2H-MoSe2 in P63/mmc, Bi substituting for Mo, 1 in 8 | PBE+D3(BJ) | lattice constant a: 3.371 Å | lattice constant c: 12.60 Å | mean distance from the doped site to its 6 nearest neighbours: 2.766 Å | change in volume per atom: 4.749 %
LiSbF2Br2 in Pmn21, (100) surface, 7.8 Å film | rSCAN | ionization energy: 7.00 eV
BiBa2SbO4Cl2 in Amm2, neutral Cl monovacancy (21-fold site), pure-element reservoirs, 30-atom supercell | PBE | formation energy: 4.09 eV
ordered ZrSe1.5S0.5 in P21 | r2SCAN+D3(BJ) | electron effective mass: 0.60 electron masses